Simulation summary

Q: What does DFT (PBEsol) give for Ta3PdPt2 [P4/mmm]?
A: The lowest Γ-point phonon frequency excluding acoustic modes (imaginary reported as negative) is 69.32 cm^-1.

Q: What does MACE-MPA-0 (machine-learned potential) give for ordered Ta1.5Nb0.5SnS6 [P1]?
A: The lowest Γ-point phonon frequency excluding acoustic modes (imaginary reported as negative) is 26.52 cm^-1.